Computed values

[DFT (r2SCAN)] In₃AlP₄ [#121], at the lattice parameters of In₃AlAs₄: mean nearest-neighbour (NN) spacing = 2.531 Å, average P-site bond length (4 nearest neighbors) = 2.598 Å
[r2SCAN+rVV10] NaZrAsO₅ [#15]: computed lowest direct bandgap = 3.834 eV
[SCAN+rVV10] HfTa2N [P4/nmm]: V/N = 15 Å3/atom
[SOGGA11] orthorhombic zinc germanium nitride, ε_biax = +2.25% in the (001) plane, all other strains zero: strain energy per atom = 13.88 meV per atom, average of the two in-plane principal stresses (tension taken as positive) = 8.750 GPa
[DD-r2SCANH] magnesium cyanamide [#166], uniaxial [11-20] strain of -1%: computed lowest direct bandgap = 7.288 eV
[hybrid DFT (HSE06)] Co3TlAl2 [P4/mmm]: N(E) within ~0.2 eV of EF = 0.241 states/eV per atom, Hill shear modulus = 93.52 GPa, E_Hill = 236.7 GPa, elastic stiffness coefficient c11 = 322.5 GPa, elastic stiffness coefficient c12 = 91.07 GPa, elastic stiffness coefficient c13 = 106.4 GPa
[MACE-MPA-0 (machine-learned potential)] FeIrSi₂ [#123] (remark: doubtful: it relaxed to a cell whose proportions differ from the given one's by over 8%): Hill shear modulus = 55.43 GPa, E_Hill = 156.6 GPa, elastic stiffness coefficient c11 = 398.9 GPa, elastic stiffness coefficient c12 = 247.9 GPa, elastic stiffness coefficient c13 = 272.2 GPa, elastic stiffness coefficient c33 = 325.2 GPa
[DFT (PBEsol)] MgLa₂SnO₆ [#148], uniaxial [0001] strain of +0.8%: V/N = 13 Å3/atom
[BEEF-vdW] Cs3Ag2AuCl6 [C2/m]: V/N = 51 Å3/atom
[SevenNet-0 (machine-learned potential)] BaY₂O₃ [#12]: heat of formation = -2.8 eV atom⁻¹
[hybrid DFT (HSE06)] Fr₂LiScBr₂Cl₄ [#139]: computed lowest direct bandgap = 4.876 eV
[hybrid DFT (HSE06)] WMoPtAl₉ [#149]: N(E) within ~0.4 eV of EF = 0.291 states/eV per atom